Calculated properties

## BiIrO3 (P6_322, No. 182)
r²SCAN+rVV10 results
net magnetization: 0.00 μB/atom

## MnRuGa (I-4m2, No. 119)
r²SCAN results
net magnetization: 0.00 μB/atom
measured: MnRuGa (C1_b half-Heusler, F-43m): saturation moment per atom 0.1 μB

## Ni2ScS4 (C2/m)
r²SCAN results
net magnetization: 0.00 μB/atom

## Sc3MoO6 (Ia-3, No. 206)
r²SCAN+U results
net magnetization: 0.00 μB/atom

## Fe2Ga2Ge3 (P-4m2, No. 115)
r²SCAN results
net magnetization: 0.61 μB/atom

## Cr2NbO6 (Pc)
r²SCAN+U results
remark: the magnetic order is undecided
net magnetization: 0.56 μB/atom

## breyite (CaSiO3) (P-1)
r²SCAN results
net magnetization: 0.00 μB/atom

## Hg2GeBi4 (P2_1/m, No. 11)
r²SCAN+rVV10 results
net magnetization: 0.00 μB/atom

## SrB4O7 (Pnma, No. 62)
HSE results
net magnetization: 0.00 μB/atom

## Ba2WP3 (P-1)
r²SCAN results
net magnetization: 0.00 μB/atom

## Ga3AlN4 (P6_3mc, No. 186)
HSE results
net magnetization: 0.00 μB/atom

## YScO3 (Pnma, No. 62)
r²SCAN results
net magnetization: 0.00 μB/atom